Simulation summary

| compound | space group | system | functional | remark | result |
|---|---|---|---|---|---|
| HfZrO4 | Pc | Ti on Hf's site next to Y on Hf's site, polar orthorhombic phase, Hf and Zr in alternate (001) planes, charge 0, spin 1/2, about C1 symmetry, nucleus: Ti with 7 O at 1.87 to 2.35 Å, part of the defect, 2.14 Å from the atom with the most spin | PBEsol on HSE06 geometries | transition-metal guests' couplings missed their lab check; a lower, rearranged state exists; much of the isotropic part may be the PAW potential's error; the orbital term is left out, and may be large | isotropic part of the ⁴⁷Ti hyperfine tensor 2.93 MHz |
| gas-phase ion-pair formation e⁻ + AsMe2Ph → AsMe2⁺ + Ph⁻ + e⁻ | - | - | CCSD(T)//ωB97X-D3(BJ) | not checked against measurements | thermochemical threshold at 0 K 10.01 eV |
| elementary step CoH(PF3)4* → Co(PF3)4* + H* on CoSi2(111) (Si termination) with CH3 pre-adsorbed at 4.0 per nm² | - | lateral cell area: 1.49 nm² | harmonic transition-state theory on rev-vdW-DF2 | this method missed its lab check on clean surfaces' barriers; the saddle has no imaginary mode on a rigid slab; may be too fast, as any rise to the separated fragments isn't counted | log10(k1/s⁻¹), forward step, T = 200 °C 9.5; log10(k1/s⁻¹), forward step, T = 300 °C 10.0; log10(k1/s⁻¹), forward step, T = 400 °C 10.4; base-10 logarithm of the reaction probability per incident gas molecule at 300 °C, if not blocked by the layer -3.9 |
| amorphous Ga-Zn-O with Ga:Zn = 1:5 | - | Ga atom (bonded to 4 O at 1.83 to 1.91 Å), melt-quench model no. 4, without defects | r²SCAN | such values missed their lab check; a learned potential made the glass | NQCC C_Q for Ga-71 16.5 MHz; EFG asymmetry parameter η 0.30 |
| w-AlN | - | (Li_Al–Ga_Al) defect complex, charge 0, spin 1, about Cs symmetry, nucleus: N with 3 Al at 1.83 to 1.86 Å and 1 Li at 1.90 Å, 3.4 Å from the atom with the most spin, mean of 2 alike | HSE | - | ¹⁴N HFC principal value Aii (lowest in magnitude) 0.49 MHz; nitrogen-14 hyperfine interaction tensor eigenvalue with the middle absolute value 1.23 MHz; largest-magnitude principal value of the ¹⁴N hyperfine tensor 6.33 MHz; core-polarization contribution to the ¹⁴N isotropic hyperfine coupling constant -2.07 MHz |
| non-crystalline In–Ga–Zn oxide with [In]:[Ga]:[Zn] = 1:3:6 | - | O atom (bonded to 4 Zn at 1.93 to 2.00 Å), melt-quench model no. 6, without defects | r²SCAN | such values missed their lab check; a learned potential made the glass | ¹⁷O quadrupolar coupling constant C_Q -2.69 MHz; EFG asymmetry parameter η 0.85 |
| amorphous HfO2 with 6.7 F per nm² | - | F atom (bonded to Hf of the surface) of reacted HF (split into F (on Hf) and H (on O)), coverage 0.84 per nm² | PBEsol ΔSCF on r2SCAN+rVV10 geometries | not checked against measurements; one small patch, and a learned potential made the glass; the surface is metastable, as it has a lower form; other products may be lower | F 1s core-electron binding energy shift (ΔCEBE) relative to F bound to H in an isolated HF molecule -4.88 eV |
| Cr diffusion in bulk hcp Ru | - | - | r²SCAN | this method missed its lab check | Em of the Cr–vacancy complex on Ru sites 2.14 eV |
| zinc-blende GaP | - | H_i, net spin moment: 0 μB for charge +1, 1 μB for charge 0, metastable defect configuration for charge +1 | r²SCAN | one charge is never the lowest (negative U); such values missed their lab check | relaxation energy in charge state +1, from the equilibrium geometry of charge state 0 0.34 eV; HR factor, q = +1, starting at the q = 0 geometry 20; energy of the effective phonon mode at charge +1, 1D configuration coordinate for the +1/0 transition 16 meV; relaxation energy in charge state 0, from the equilibrium geometry of charge state +1 0.36 eV; HR factor, q = 0, starting at the q = +1 geometry 20; energy of the effective phonon mode at charge 0, 1D configuration coordinate for the +1/0 transition 17 meV |
| SiH3Cl* → SiH3* + Cl* step on Si-terminated t-MoSi2(112) at a N(CH3)2 precoverage of 4.0 nm⁻² | - | lateral cell area: 1.24 nm² | rev-vdW-DF2 | not checked against measurements; an adsorbed state may be short-lived | ΔE_rxn (species adsorbed separately) -0.56 eV |
| non-crystalline In–Ga–Zn oxide with [In]:[Ga]:[Zn] = 1:4:1 | - | In atom (bonded to 6 O; 3.10 Å from the defect) at interstitial H (charge -1; as a hydroxyl; nearest metals Ga at 2.3 Å, Ga at 2.5 Å, Ga at 2.5 Å, Ga at 2.6 Å and Ga at 2.7 Å) | r²SCAN | not checked against measurements; a learned potential made the glass; it may ionize in a larger cell; metals trap two of the electrons, and in HSE06 such forms are almost never as stable as charge +1; without the cell's charged background, about 0.2 eV higher per unit of positive charge; with the core hole its sign may differ | initial-state In 1s core-level shift (CLS) from the mean In binding energy in the defect-free film 0.45 eV; initial-state ΔBE(In 1s) vs. the same atom without the defect 0.02 eV |
| SiH4 adsorbed on a silicon-terminated TaSi2(10-12) slab precovered with 6.5 iodine atoms per nm² | - | lateral cell area: 1.53 nm² | r2SCAN+rVV10//rev-vdW-DF2 | the same calculation in rev-vdW-DF2 missed its lab check on clean surfaces; the surface itself rearranges; an adsorbed state may be short-lived; the search may have missed a lower arrangement of the layer | adsorption energy, with more negative values meaning stronger binding -0.26 eV |
| bare (010) β-Ga2O3 | - | surface Ga atom (bonded to 5 O; 1.7 Å below the adsorbate-free surface's top heavy atom) beside reacted ZnEt2 (split into C2H5Zn (on Ga and O) and C2H5 (on Ga)), adsorbate coverage of 0.73 per nm² | HSE06 ΔSCF on r2SCAN+rVV10 geometries | its lab check passed, but had no case like this; the surface is metastable, as it has a lower form; its calibration, in a metal, may not carry over; other products may be lower | BE(Ga 2p3/2) relative to E_vac of the surface prior to adsorption (single-line experimental calibration) 1123.67 eV |
| pseudomorphic Si0.5Ge0.5 on Si(001) | - | Ge atom (bonded to 3 Si at 2.40 to 2.66 Å and 1 Ge at 2.45 Å; 2.1 Å from the defect's centre; 6.6 Å into the Si0.5Ge0.5 from the interface) at a Ge vacancy (charge -2; 7.8 Å into the Si0.5Ge0.5 from the interface) in a stack | HSE | one small model of the interface | q_IAO(Ge) in the ground state -0.15 e |
| β-Si3N4(0001) functionalized with NH2 at 6.0/nm² and NH at 6.0/nm² | - | band of the Si-N stretch of NH2 bonded to Si (the higher in wavenumber of 2 such; 2 modes per cell) at the reacting site after the step N-H* + Hf(NMe2)4 → N-Hf(NMe2)3* + HNMe2, A_cell = 1.5 nm² | r2SCAN+rVV10 | not checked against measurements; the product may have lower forms | out-of-plane IR intensity per cell 19 km/mol |
| ClF3 adsorbed on bare In0.5Ga0.5As(110) | - | coverage 0.69 per nm², reacted: split into Cl (on As and In), F (on Ga), F (on In) and F (on Ga and In), 3 Cl-F bonds opened | ωB97M-V//r2SCAN+rVV10 | the same calculation in r2SCAN+rVV10 missed its lab check; the alloy is an ordered stand-in; other products may be lower | reaction energy for chemisorption from the gas, with reaction at the surface (negative = exothermic) -9.46 eV |